First-principles data

Compound  Space group  Case  Theory  Remark  Result
GaB$_2$N$_2$P  P3m1  -  DFT-PBEsol  -  harmonic mean of the directional hole effective masses 0.371 mₑ; G$_{VRH}$ 123.8 GPa; polycrystalline Young's modulus (Hill) 310.1 GPa; C11 348.4 GPa; C12 163.9 GPa
barium yttrium tantalate (Ba$_2$YTaO$_6$)  P4/mmm  ε = +2% along [110], all other strain components zero  DFT-PBE  doubtful  harmonic mean of the directional hole effective masses 0.709 mₑ
LiGaSiO$_4$  C2/m  -  DFT-r2SCAN  -  harmonic mean of the directional hole effective masses 1.686 mₑ
In$_4$SiGe$_3$O$_{14}$  R$\bar{3}$m  ε = -3% along [1$\bar{1}$00], all other strain components zero  DFT-r2SCAN  doubtful  harmonic mean of the directional hole effective masses 1.471 mₑ